DFT results

When a Zn atom (bonded to 4 O; 3.94 Å from the defect) at an O vacancy (charge +2; the missing O was bonded to 1 Ga and 2 Zn; nearest metals Zn at 2.2 Å, Ga at 2.5 Å, Zn at 2.8 Å, Ga at 3.1 Å and Ga at 3.5 Å) in amorphous InGaZnO4 is calculated with HSE06 on r2SCAN geometries (remark: such values missed their lab check; a learned potential made the glass), the quadrupole coupling C_Q of ⁶⁷Zn is 32.2 MHz.